ordered Hf0.5Zr0.5S2 (No. 123) / PBE / calculated density: 5.440 g/cm3 / mean nearest-neighbour (NN) spacing: 2.696 angstrom / cell parameter a: 4.412 angstrom / c lattice constant: 6.240 angstrom / avg. NN distance at the S site (4 neighbors): 2.702 angstrom
GeSc2Se2Te2 (No. 119), (001)-plane biaxial strain: -0.8% / LDA / strain energy Es: 1.770 meV/atom / mean in-plane stress (negative in compression): -1.443 GPa
hafnium molybdenum nitride Hf2Mo5N7 (No. 12) / PBE / avg. NN distance at the Mo site (6 neighbors): 2.222 angstrom
indium copper oxide InCuO (No. 15), P = 8 GPa / PBE+D3(BJ) (remark: doubtful: it relaxed to a cell whose proportions differ from the given one's by over 8%) / volume: 15.6 Å3/atom
Ir (Fd-3m) / PBEsol / density of states within about 0.2 eV of the Fermi energy: 1.737 states/eV per atom
ordered MoS1.25Se0.75 (No. 6) / PBE+D3(BJ) / cell parameter a: 5.529 angstrom / b: 3.196 angstrom / c lattice constant: 12.36 angstrom / calculated density: 5.937 g/cm3 / mean nearest-neighbour (NN) spacing: 2.428 angstrom / interaxial angle β in the conventional cell: 90.48 deg
potassium sodium silver chloride K4NaAgCl6 (No. 65), [010]–[001] shear strain: +2.25% / PBE (remark: doubtful) / hole effective mass (harmonic mean over directions): 1.905 m_e
Mg4ZrSnSi2N8 (P1) / PBEsol / calculated density: 4.021 g/cm3 / mean nearest-neighbour (NN) spacing: 1.868 angstrom / cell parameter a: 5.206 angstrom / b: 5.666 angstrom / c lattice constant: 6.655 angstrom / avg. NN distance at the Zr site (4 neighbors): 2.063 angstrom
BaCaHf2O6 (P4/mmm) / HSE06@PBE / calculated min. direct gap: 5.757 eV
LaB12Pb (No. 123) / revTPSS / density of states within about 0.4 eV of the Fermi energy: 0.090 states/eV per atom
Ga2CS (No. 160) / PET-MAD-S 1.6 (machine-learned potential) / lowest optical phonon frequency at Γ (imaginary shown as negative): 108.2 1/cm
AlB5P6 (Cm) / SevenNet-l3i5 (machine-learned potential) / Debye temperature derived from elastic moduli: 769.6 K
ordered Ti0.5Hf0.5C (No. 160) / TPSS / calculated min. direct gap: 0.335 eV
ordered Hg0.5Zn0.5Te (No. 156) / r2SCAN / volume: 31.8 Å3/atom
zirconium tantalum carbide ZrTaC (No. 160) / PBEsol / density of states within about 0.2 eV of the Fermi energy: 0.622 states/eV per atom / mean Fermi velocity ⟨vF⟩: 4.077 10⁵ m/s
Ir-Pt compound IrPt2 (No. 71), (001)-plane biaxial strain: +3% / PBE / cell parameter a: 2.883 angstrom / b: 4.031 angstrom / c lattice constant: 8.141 angstrom / calculated density: 20.44 g/cm3 / mean nearest-neighbour (NN) spacing: 2.704 angstrom / distance from iridium to the closest atom in its first coordination shell: 2.723 angstrom